Simulation summary

r2SCAN run on Ru5Ta (Cmmm) finished: mean density of states in a window of roughly ±0.2 eV centred on E_F = 0.945 states/eV per atom
HSE06 run on Al2Y2Sc3N7 (R-3m) finished: computed band gap E_g = 1.2 eV
PBEsol run on SnHfS4 (I-4) finished: C13 = 13.69 GPa, C33 = 28.70 GPa, C44 = 10.69 GPa, VRH Poisson's ratio = 0.246, v_L (polycrystal) = 2.163 km/s, v_t (polycrystal) = 1.256 km/s
HSE06 run on VCoO3 (Cmcm) (remark: without LO-TO splitting) finished: highest optical phonon frequency at Γ = 994 cm^-1
optPBE-vdW run on Cu2SnGeAs4 (I-4) finished: heat of formation = 0.0 eV atom⁻¹
r2SCAN run on RhVSb (F-43m) finished: mean density of states in a window of roughly ±0.2 eV centred on E_F = 0.693 states/eV per atom, avg. Fermi velocity v_F = 2.015 10⁵ m/s, spin polarization near E_F = 99.39 %, largest local magnetic moment (spin contribution) = 1.266 μ_B
PBEsol run on Pb4CGe3 (P-4m2) finished: lowest ω_opt(Γ) (< 0 if imaginary) = 23.33 cm^-1
OFR2 run on Al2InP2Sb (Cm) finished: average electron effective mass = 0.17 m_0
r2SCAN+D3(BJ) run on GeBr4 (I-42m) finished: lowest ω_opt(Γ) (< 0 if imaginary) = 38.72 cm^-1
HSE06 run on Y2NiSiO6 (R-3) finished: net spin moment = 0.2 μB/atom
r2SCAN+rVV10 run on Ga2AsN (Cm) finished: mixing energy relative to GaN and GaAs in the P63mc structure = 196.8 meV per atom
HSE03 run on ZnSe (Fm-3m), +3% biaxial strain in the (001) plane finished: mean density of states in a window of roughly ±0.2 eV centred on E_F = 0.210 states/eV per atom, avg. Fermi velocity v_F = 3.868 10⁵ m/s, E_strained − E_unstrained = 12.47 meV per atom, average in-plane stress (tensile positive) = 3.240 GPa